Computed values

Compound & Case & Functional & Remark & Result \\
\hline
the aqueous cleavage of the Si-O bond of SiF3-OSi(OH)3 (a cluster model of SiO2) by F⁻ & no further explicit waters, etchant at 1 mol/L, associative path & PBE0-D3(BJ)/SMD//B3LYP-D4 & this method missed its lab check; with so few waters the separated reactants lie too high, so the etchant seems too reactive & Gibbs energy of the reactant complex relative to the separated reactants (25 °C) -54.0 kJ/mol; Gibbs energy of the first transition state relative to the separated reactants (Si-F forms, 25 °C) -48.7 kJ/mol; Gibbs energy of the intermediate relative to the separated reactants (adduct, 25 °C) -110.4 kJ/mol; Gibbs energy of the product complex relative to the separated reactants (25 °C) 32.3 kJ/mol \\
HF-mediated Si–Ge bond scission in the SiGe model cluster Si(OH)F₂-GeH₃ in water & explicit solvation by 3 further H2O, 1 mol dm⁻³ etchant, by an associative mechanism & LC-ωPBE-D3(BJ)/SMD//B3LYP-D4 & this method missed its lab check & Gibbs energy of the reactant complex relative to the separated reactants (25 °C) 21.2 kJ/mol; Gibbs energy of the first transition state relative to the separated reactants (Si-F forms and 2 H transfers, 25 °C) 38.1 kJ/mol; Gibbs energy of the intermediate relative to the separated reactants (adduct, 25 °C) 15.1 kJ/mol; Gibbs energy of the second transition state relative to the separated reactants (Si-Ge breaks and 2 H transfers, 25 °C) 95.3 kJ/mol; Gibbs energy of the product complex relative to the separated reactants (25 °C) -73.8 kJ/mol \\
water-induced Si–N bond scission in aqueous SiF₃-NHBH₂ (a molecular model of SiBN) & 3 additional explicit water molecules, pure water, associative mechanism & LC-ωPBE-D3(BJ)/SMD//B3LYP-D4 & this method missed its lab check & Gibbs energy of the reactant complex relative to the separated reactants (25 °C) 23.5 kJ/mol; Gibbs energy of the first intermediate relative to the separated reactants (adduct, 25 °C) 2.8 kJ/mol; Gibbs energy of the second transition state relative to the separated reactants (3 H transfers, 25 °C) 45.5 kJ/mol; Gibbs energy of the second intermediate relative to the separated reactants (adduct, 25 °C) 13.8 kJ/mol; Gibbs energy of the product complex relative to the separated reactants (25 °C) -27.8 kJ/mol \\
water-induced Si–O bond scission in aqueous Si(OSiH₃)F₂-OSiH₃ (a molecular model of SiO₂) & 6 additional explicit water molecules, pure water, associative mechanism & r2SCAN-D4/SMD//B3LYP-D4 & this method missed its lab check & Gibbs energy of the reactant complex relative to the separated reactants (25 °C) 24.8 kJ/mol; Gibbs energy of the first transition state relative to the separated reactants (Si-O forms, 25 °C) 36.5 kJ/mol; Gibbs energy of the first intermediate relative to the separated reactants (adduct, 25 °C) 14.7 kJ/mol; Gibbs energy of the second intermediate relative to the separated reactants (adduct, 25 °C) 12.0 kJ/mol; Gibbs energy of the third transition state relative to the separated reactants (Si-O breaks and H transfer, 25 °C) 39.1 kJ/mol; Gibbs energy of the product complex relative to the separated reactants (25 °C) 20.9 kJ/mol \\
water-induced Ti–O bond scission in aqueous Ti(OH)₃-OTi(OH)₃ (a molecular model of TiO₂) & extra explicit H2O: 3, medium: pure water, reaction: hydrolysis & PBE0-D3(BJ)/SMD//B3LYP-D4 & this method missed its lab check; includes the metal's uptake of water; the metal may hold too few waters; forms with a further bridge, which can be much lower, were left out & Gibbs energy of the reactant complex relative to the separated reactants (25 °C) 9.0 kJ/mol; Gibbs energy of the transition state relative to the separated reactants (Ti-O breaks, 25 °C) 49.8 kJ/mol; Gibbs energy of the product complex relative to the separated reactants (25 °C) 35.6 kJ/mol \\
Si–N bond cleavage by aqueous H₂F₃⁻ in the silicon nitride cluster model Si(NHSiH₃)₂(NH₂)-NHSiH₃ & explicit solvation by 3 further H2O, 1 mol dm⁻³ etchant, by an associative mechanism & PBE0-D3(BJ)/SMD//B3LYP-D4 & this method missed its lab check & Gibbs energy of the reactant complex relative to the separated reactants (25 °C) -7.7 kJ/mol; Gibbs energy of the first transition state relative to the separated reactants (Si-F forms, 25 °C) 30.5 kJ/mol; Gibbs energy of the first intermediate relative to the separated reactants (adduct, 25 °C) -34.3 kJ/mol; Gibbs energy of the second transition state relative to the separated reactants (2 H transfers, 25 °C) -5.1 kJ/mol; Gibbs energy of the second intermediate relative to the separated reactants (adduct, 25 °C) -17.5 kJ/mol; Gibbs energy of the third intermediate relative to the separated reactants (adduct, 25 °C) -18.4 kJ/mol \\
Si(SiH₃)F₂-H + H₂SO₅ reaction (aqueous Si-H oxidation, cluster model of Si) & +3 explicit H2O, [preassociated etchant] = 1 M, stepwise oxidation & LC-ωPBE-D3(BJ)/SMD//B3LYP-D4 & this method missed its lab check & Gibbs energy of the reactant complex relative to the separated reactants (25 °C) 19.3 kJ/mol; Gibbs energy of the intermediate relative to the separated reactants (adduct, 25 °C) 54.1 kJ/mol; Gibbs energy of the second transition state relative to the separated reactants (H-O forms, Si-H breaks, O-O breaks and H transfer, 25 °C) 110.7 kJ/mol; Gibbs energy of the product complex relative to the separated reactants (25 °C) -449.2 kJ/mol \\
H₃PO₄-aided attack of water that breaks the Ge–Ge bond of the Ge cluster model GeH(GeH₃)₂-GeH₃ in the aqueous phase & 3 additional explicit water molecules, 1 M etchant, direct pathway without adduct formation & LC-ωPBE-D3(BJ)/SMD//B3LYP-D4 & this method missed its lab check & Gibbs energy of the reactant complex relative to the separated reactants (25 °C) 18.8 kJ/mol; Gibbs energy of the intermediate relative to the separated reactants (with the bond broken and a new group on the center, 25 °C) 176.2 kJ/mol; Gibbs energy of the product complex relative to the separated reactants (25 °C) 45.7 kJ/mol \\